MoN4Ti3 [Pm-3m] | r2SCAN | interband imaginary permittivity ε″ at 3 eV 3.8 | interband imaginary permittivity ε″ at 5 eV 6.2